## reaction Ta(CH3)* → Ta* + CH3* on N-terminated ε-TaN(10-11)
harmonic transition-state theory on RPBE//rev-vdW-DF2 results
decadic logarithm of the forward rate coefficient in s⁻¹ at 200 °C: -1.0
decadic logarithm of the forward rate coefficient in s⁻¹ at 300 °C: 1.2
decadic logarithm of the forward rate coefficient in s⁻¹ at 400 °C: 2.7
base-10 logarithm of the per-site reverse rate constant in s⁻¹ at 300 °C and unit coverages: 7.6

## SiF$_{3}$I(ads) → SiF$_{3}$(ads) + I(ads) on Si-terminated Mo$_{3}$Si(110)
harmonic transition-state theory on r2SCAN+rVV10//rev-vdW-DF2 results
remark: the same calculation in rev-vdW-DF2 missed its lab check on barriers
decadic logarithm of the forward rate coefficient in s⁻¹ at 200 °C: 9.9
decadic logarithm of the forward rate coefficient in s⁻¹ at 300 °C: 10.4
decadic logarithm of the forward rate coefficient in s⁻¹ at 400 °C: 10.6
base-10 logarithm of the per-site reverse rate constant in s⁻¹ at 300 °C and unit coverages: 1.3
log10 of the reactive uptake coefficient per gas-surface collision at T = 300 °C: -1.5